With r²SCAN+rVV10, we obtain for the reaction Hf(MeCp)2Me(OMe) → C14H19HfO* + H* (by C-H scission; Hf(MeCp)2Me(OMe) = methoxo(methyl)bis(methylcyclopentadienyl)hafnium) at a full inhibitor layer of aniline (bound by aniline → C6H6N* + ½ H2; 2.7 per nm²) on bare W(110) surface (1.48 nm² cell) a Bader charge on the reacting C atom in the transition state of 0.43 e and a Bader charge on the reacting H atom in the transition state of -0.16 e.

With r²SCAN+rVV10, we obtain for the reaction Y(MeCp)3 → C18H20Y* + H* (by C-H scission, on the surface's metal atoms; Y(MeCp)3 = tris(methylcyclopentadienyl)yttrium) on bare TiN(100) (1.16 nm² cell) a Bader charge on the reacting C atom in the transition state of -0.41 e and a Bader charge on the reacting H atom in the transition state of -0.33 e.

Calculations on the reaction Ru(tmm)(CO)3 → C7H5O3Ru* + H* (by C-H scission; Ru(tmm)(CO)3 = tricarbonyl(trimethylenemethane)ruthenium) on bare Cu(110) surface (1.08 nm² cell) with r²SCAN+rVV10 yield a Bader charge on the reacting C atom in the transition state of -0.34 e and a Bader charge on the reacting H atom in the transition state of -0.12 e.

With r²SCAN+rVV10, we obtain for the reaction Hf(MeCp)2Me(OMe) → C14H19HfO* + H* (by C-H scission; Hf(MeCp)2Me(OMe) = methoxo(methyl)bis(methylcyclopentadienyl)hafnium) on bare Ru(0001) (1.01 nm² cell) (remark: crowded by its periodic images; other bonds change too) a Bader charge on the reacting C atom in the transition state of -0.45 e and a Bader charge on the reacting H atom in the transition state of -0.05 e.

Calculations on the reaction Ru(chd)(CO)3 → C9H7O3Ru* + H* (by C-H scission, on the surface's metal atoms; Ru(chd)(CO)3 = tricarbonyl(1,3-cyclohexadiene)ruthenium) on bare TaN(100) (cubic, distorted) (1.54 nm² cell) with r²SCAN+rVV10 (remark: a structure isn't fully relaxed; other bonds change too; the ideal slab's distortion is peculiar to this cell) yield a Bader charge on the reacting C atom in the transition state of -0.01 e and a Bader charge on the reacting H atom in the transition state of -0.28 e.